DFT results

When the (110) surface of YRhGe in Pnma (5.4 Å film) is calculated with HSE06 (remark: doubtful), the work function φ is 3.43 eV.
We ran LAK on Zr2CoNi in P21/m and found that its D(E) averaged from about 0.4 eV below to about 0.4 eV above EF is 0.767 states/eV per atom.
We ran r2SCAN on the neutral point defect V_Ta in Ta3Pd in Pm-3n (32-atom cell) and found that its D(E) averaged from about 0.4 eV below to about 0.4 eV above EF is 0.800 states/eV per atom.
When the neutral point defect Sb_i in In3AsSb2 in Cm (24-atom cell, from the pure elements) is calculated with PBEsol (remark: doubtful), the E_form is 1.31 eV.
We ran LDA on zinc-blende GaBi in F-43m and found that its D(E) averaged from about 0.4 eV below to about 0.4 eV above EF is 0.124 states/eV per atom.
When the neutral point defect V_Bi in SrBi2Al2O7 in R32 (48-atom cell) is calculated with PBEsol, the net magnetic moment of the simulation cell (spin only) is 3 μB and the maximum spin magnetic moment on a single atom is 0.639 μB.
When Nb2Ru in Fmmm is calculated with MACE-MPA-0 (machine-learned potential), the elastic constant C44 is 57.18 GPa, the Hill-averaged Poisson ratio is 0.390, the aggregate compressional wave velocity VP is 5.592 km s⁻¹, the polycrystalline shear wave velocity is 2.377 km s⁻¹ and the Debye temperature derived from elastic moduli is 313.6 K.
When a (110) film of Zr2TaFe (about 9 Å thick) is calculated with PBEsol (remark: doubtful), the maximum spin magnetic moment on a single atom is 0.000 μB.